Within PBEsol, VFe5Al4 (P4/mmm) is found to have a lowest zone-centre optic mode frequency (negative when imaginary) of 105.8 1/cm. Within r2SCAN, Cu$_{2}$Fe$_{3}$Pt$_{3}$ (Cmmm, orthorhombic) is found to have a formation energy per atom of -0.2 eV per atom. Mg$_{2}$Sn$_{2}$PbTe$_{5}$ (I4mm, tetragonal) was studied in PBEsol, where its V/N equals 30 Å³/atom. Within AM05, Ta$_{3}$W$_{2}$C$_{5}$ (R-3m, rhombohedral) is found to have a density of electronic states g(E) within roughly 0.2 eV on either side of the Fermi level of 0.388 states/eV per atom.